Calculated properties

2H-MoS2 (P63/mmc) substitutionally doped with niobium to 5.8×10²⁰ cm⁻³ (3.12% of the molybdenum sites) (layered bulk, periodic dopants (q = 0), undoped r2SCAN+rVV10 cell, w/o SOC) was studied in LAK on r²SCAN+rVV10 geometries (remark: the same calculation in HSE06 missed its lab check), where its optical effective mass (undoped host with as many holes in rigid bands) equals 0.836 m_e and its unscreened plasma energy (undoped host with as many holes in rigid bands) equals 0.975 eV.
the F-43m phase of SiGe with Be-for-Si substitution at 6.25% of the Si positions (doping level 1.5×10²¹ cm⁻³) (chemically ordered alloy, periodic neutral impurities, r2SCAN lattice of the undoped host, spin-orbit coupling neglected) was studied in DFT (r2SCAN) (remark: the same calculation in HSE06 missed its lab check), where its optical effective mass (undoped host with as many holes in rigid bands) equals 0.390 m_e and its unscreened plasma energy (undoped host with as many holes in rigid bands) equals 3.22 eV.
InAlP2 (P-4m2) at a substitutional Si doping level of 1.4×10²¹/cm³ (12.5% of In positions) (chemically ordered alloy, periodic neutral impurities, r2SCAN lattice of the undoped host, spin-orbit coupling neglected) was studied in TASK on r²SCAN geometries (remark: the same calculation in HSE06 missed its lab check), where its optical effective mass (undoped host with as many electrons in rigid bands) equals 0.455 m_e and its unscreened plasma energy (undoped host with as many electrons in rigid bands) equals 2.03 eV.
Within DFT (r2SCAN), cubic BN (F-43m) with S on 6.25% of the N sites (5.3×10²¹ cm⁻³) (periodic array of neutral dopants, at the undoped r2SCAN lattice, no spin-orbit coupling) (remark: the same calculation in HSE06 missed its lab check) is found to have an optical effective mass (undoped host with as many electrons in rigid bands) of 0.481 m_e and a unscreened plasma energy (undoped host with as many electrons in rigid bands) of 3.90 eV.